DFT results

Task: estimate the r2SCAN and PBEsol+U result for V2ZrSe4 in Cm (remark: signs depend on the cell's orientation).
Answer: piezoelectric constant e31 0.18 C/m², piezoelectric constant e32 0.19 C/m², piezoelectric constant e33 -0.41 C/m² and piezoelectric constant e35 -0.29 C/m²

Task: estimate the r2SCAN meta-GGA result for PuAg3Li2O6 in C2/m (temperature: 300 K).
Answer: κL along a in a single 100 nm grain 2.3 W/(m·K), b-axis lattice thermal conductivity of a single 100 nm grain 2.1 W/(m·K) and lattice contribution to the thermal conductivity along c within one grain of size 100 nm 6.5 W/(m·K)

Task: estimate the HSE06 with spin–orbit coupling result for mobile holes (h⁺) in η-Ta2N3.
Answer: Seebeck coefficient (1e+18 cm⁻³ doping, 300 K) 6 μV K⁻¹, Seebeck coefficient (1e+19 cm⁻³ doping, 300 K) 6 μV K⁻¹, Seebeck coefficient (1e+20 cm⁻³ doping, 300 K) 6 μV K⁻¹ and Seebeck coefficient (1e+21 cm⁻³ doping, 300 K) 4 μV K⁻¹

Task: estimate the r2SCAN meta-GGA result for Ca2SeS in R-3m.
Answer: bandgap temperature coefficient dE_g/dT at 300 K -0.24 meV/K, energy gap shift due to zero-point motion -119 meV, vibrational correction to the energy gap at 300 K including zero-point motion -155 meV, Eg(300 K) − Eg(0 K) -36 meV and average electronic contribution to the dielectric constant 4.80

Task: estimate the HSE06 with spin–orbit coupling result for mobile holes (h⁺) in SrHfB2O6 in R-3.
Answer: maximum PF/τ at 300 K 17 ×10¹⁰ W/(m K² s), maximum PF/τ at 600 K 26 ×10¹⁰ W/(m K² s) and maximum PF/τ at 900 K 25 ×10¹⁰ W/(m K² s)

Task: estimate the r2SCAN meta-GGA result for GaCaLiN2 in P2_1/c.
Answer: atomic volume 11.7 Å3/atom

Task: estimate the r2SCAN meta-GGA result for Ba2CaSeO6 in Fm-3m (at 600 K).
Answer: upper cut-off frequency enclosing 50% of the integrated spectral thermal conductivity κ(ω) 72 1/cm and upper cut-off frequency enclosing 90% of the integrated spectral thermal conductivity κ(ω) 192 1/cm

Task: estimate the r2SCAN+U result for VMnSbO6 in Pbcn (temperature: 600 K).
Answer: upper cut-off frequency enclosing 50% of the integrated spectral thermal conductivity κ(ω) 79 1/cm and upper cut-off frequency enclosing 90% of the integrated spectral thermal conductivity κ(ω) 234 1/cm

Q: What does PBEsol with spin–orbit coupling give for ZrSiTe in P4/nmm?
A: The bulk resistivity at room temperature is 30.0 μΩ-cm.

Task: estimate the r2SCAN meta-GGA result for AuLiF4 in C2/c (temperature: 300 K).
Answer: phonon frequency below which 50% of the heat is carried for a grain size of 100 nm 46 1/cm and phonon frequency below which 90% of the heat is carried for a grain size of 100 nm 217 1/cm

Q: What does r2SCAN meta-GGA give for Pd3Ca2Ge in R-3m?
A: The temperature coefficient of resistance (TCR) at 300 K is 0.35 % per K, the electrical resistivity at 77 K is 2.4 μΩ-cm, the electrical resistivity ρ at 300 K of a 8 nm wire oriented along the most favourable of the three axes is 22 μΩ-cm, the current-weighted electron mean free path at 300 K is 16 nm, the Drude scattering time τ at 300 K is 21 fs and the Wiedemann–Franz electronic thermal conductivity at 300 K is 55 W/(m·K).

Task: estimate the r2SCAN meta-GGA result for ZnNa6S4 in P6_3mc (remark: without LO-TO splitting).
Answer: maximum zone-center phonon frequency (no LO-TO splitting) 310 1/cm

Q: What does r2SCAN meta-GGA give for NdTa7O19 in P-6c2?
A: The maximum polar-mode LO frequency ωLO is 990 1/cm.

Task: estimate the r2SCAN meta-GGA result for AlIn2ScO6 in R3 (temperature: 600 K).
Answer: phonon frequency below which 50% of the heat is carried for a grain size of 100 nm 84 1/cm and phonon frequency below which 90% of the heat is carried for a grain size of 100 nm 244 1/cm

Task: estimate the r2SCAN+U result for FeZnLa2O6 in R-3 (temperature: 300 K).
Answer: phonon frequency below which 50% of the heat is carried for a grain size of 100 nm 198 1/cm and phonon frequency below which 90% of the heat is carried for a grain size of 100 nm 457 1/cm

Task: estimate the r2SCAN+rVV10 result for inverse perovskite Ba3SiO (temperature: 300 K).
Answer: upper cut-off frequency enclosing 50% of the integrated spectral thermal conductivity κ(ω) 39 1/cm and upper cut-off frequency enclosing 90% of the integrated spectral thermal conductivity κ(ω) 142 1/cm